Simulation summary

With B2GP-PLYP-D3(BJ)//ωB97X-D3(BJ), we obtain for gaseous CH2SiMe3 (name: trimethylsilylmethyl radical) (remark: not checked against measurements) a VIE of 8.68 eV, an ionization energy (adiabatic, cation rearranged) of 6.46 eV, an electron affinity (vertical) of 0.47 eV and a vertical photodetachment energy of the anion of 1.07 eV.
Calculations on an In atom (bonded to 5 O; to 6 O without the defect; 2.49 Å from the defect) at an O vacancy holding one H (charge -1; as H on metal; the missing O was bonded to 2 In and 2 Ga; nearest metals Ga at 1.8 Å, Ga at 2.3 Å, In at 2.5 Å, Zn at 3.4 Å and In at 3.5 Å) in amorphous InGaZnO4 (cooled at 270 K/ps) with LAK on r2SCAN geometries (remark: such values missed their lab check, which had only other elements; a learned potential made the glass; the structure isn't a minimum in HSE06; it may ionize in a larger cell; metals trap two of the electrons, and in HSE06 such forms are almost never as stable as charge +1; includes a lasting rearrangement of the glass; the sign means little, as η is near 1) yield a ¹¹⁵In NQCC (C_Q) of 177 MHz.
With r²SCAN, we obtain for shear displacement of 1/2[1-10] across the (111) slip plane in tetragonal Al1 Ti1 (P4/mmm, tetragonal) (ε_⊥ = −3% (tension positive), energies as enthalpies at the resulting constant normal stress) a magnitude of the slip vector of 2.812 Å.
With PBE0-D3(BJ)//ωB97X-D3(BJ), we obtain for dissociative electron ionisation of isolated Co(OAc) (products: Co⁺, OAc, 2 e⁻) (remark: not checked against measurements) a 0 K thermochemical threshold energy of 11.23 eV.